formula; space group; system; method; remark; result
cubic CuCo₄AlSe₈ (copper cobalt aluminum selenide); F4̄3m, No. 216; -1.5% [111] uniaxial strain; PBE0; doubtful: the k-points may have missed a band edge, or a crossing of bands; calculated bandgap energy 1.70 eV
quartz-type AlAsO₄; -; keeping the GaAsO₄ lattice; HSE06@PBE; -; calculated minimum vertical band gap 5.944 eV
monoclinic WZrS₂Te₂; Pm, No. 6; +0.8% [010] uniaxial strain; PBE+D3(BJ); -; cell volume per atom 23.5 Å³/atom
trigonal Ni₅Te₈ (nickel telluride); P3̄m1, No. 164; keeping the Cr₅Te₈ lattice; DFT (PBE); -; density of states N(E) averaged over approximately E_F ± 0.4 eV 0.651 states/eV per atom